HSE run on c-BN, iron on the boron site, charge -1, spin 2, about D2d symmetry, nucleus: N with 4 B at 1.54 to 1.57 Å, 3.98 Å from the atom with the most spin, mean of 4 alike finished: isotropic ¹⁴N hyperfine coupling a = 1.01 MHz, axial ¹⁴N hyperfine coupling b (A∥ = a + 2b) = 0.18 MHz, quadrupole coupling eQVzz/h of ¹⁴N = -0.47 MHz, field-gradient asymmetry η = 0.02, net spin on the atom (in its Voronoi cell) = 0.008 electrons, net s spin on the atom (in its PAW sphere) = 0.001 electrons
HSE run on wurtzite AlN (P63mc), Au on Al's site, charge 0, spin 1, about C1 symmetry, nucleus: N with 3 Al at 1.83 to 1.88 Å and 1 Au at 2.12 Å, 2.12 Å from the atom with the most spin finished: isotropic ¹⁴N hyperfine coupling a = 4.19 MHz, axial ¹⁴N hyperfine coupling b (A∥ = a + 2b) = 4.47 MHz, quadrupole coupling eQVzz/h of ¹⁴N = 2.63 MHz, field-gradient asymmetry η = 0.18, net spin on the atom (in its Voronoi cell) = 0.207 electrons, net s spin on the atom (in its PAW sphere) = 0.006 electrons
DD-PBE0 on HSE06 geometries run on hexagonal GaN, iron–nitrogen defect pair (Fe_Ga–N_i), charge +1, spin 5/2, about C1 symmetry, nucleus: N with 1 N at 1.25 Å, 1 Fe at 1.90 Å and 1 Ga at 1.91 Å, part of the defect, 1.9 Å from the atom with the most spin (remark: a state with opposed spins is lower; not HSE06's ground state) finished: isotropic ¹⁴N hyperfine coupling a = 6.31 MHz, axial ¹⁴N hyperfine coupling b (A∥ = a + 2b) = 6.72 MHz, net spin on the atom (in its Voronoi cell) = 0.444 electrons
r2SCAN on HSE06 geometries run on β-Si3N4 (P63/m), germanium–phosphorus defect pair (Ge_Si–P_Si), charge 0, spin 1/2, about C1 symmetry, nucleus: N with 1 P at 1.57 Å, 1 Si at 1.72 Å and 1 Ge at 2.02 Å, 2.02 Å from the atom with the most spin (remark: this charge is never the stable one; in a test radical the isotropic part was over 25% off the all-electron value) finished: isotropic ¹⁴N hyperfine coupling a = 121 MHz, axial ¹⁴N hyperfine coupling b (A∥ = a + 2b) = 5.35 MHz
r2SCAN on HSE06 geometries run on Si2N2O (Cmc21), cobalt on the silicon site, charge -2, spin 3/2, about C1 symmetry, nucleus: N with 2 Si at 1.65 Å and 1 Co at 1.96 Å, 1.96 Å from the atom with the most spin, the lower in isotropic coupling's size of 2 such (remark: in a test radical the isotropic part was over 25% off the all-electron value) finished: isotropic ¹⁴N hyperfine coupling a = 5.76 MHz, axial ¹⁴N hyperfine coupling b (A∥ = a + 2b) = 0.89 MHz